| crystal | symmetry | system | theory | remark | result |
|---|---|---|---|---|---|
| SrB2C2 | I4/mcm, tetragonal | - | PET-MAD-S 1.6 (machine-learned potential) | - | bulk modulus 134 GPa |
| LaScP2 (lanthanum scandium phosphide) | P4/mmm, tetragonal | lattice parameters set to LaYP2 values | mBEEF | doubtful: the gap is so narrow that the bands may be crossed or inverted | calculated smallest direct gap 0.058 eV |